Simulation summary

Crystal & Space group & Theory & Remark & Highest Γ-point phonon frequency [cm⁻¹] \\
\hline
Na2Nb2Se3S & P3m1 & PBEsol & without LO-TO splitting & 386 \\
BaSrPdGa intermetallic & R3m & MACE-MPA-0 (machine-learned potential) & without LO-TO splitting & 157 \\